{"compound": "trigonal PbBeZn2S4", "space_group": "P3m1", "method": "PBEsol", "remark": "without LO-TO splitting", "highest optical phonon frequency at Γ [1/cm]": 523}
{"compound": "trigonal Co2Zn2Ge", "space_group": "P-3m1", "method": "SevenNet-0 (machine-learned potential)", "remark": "without LO-TO splitting", "highest optical phonon frequency at Γ [1/cm]": 246}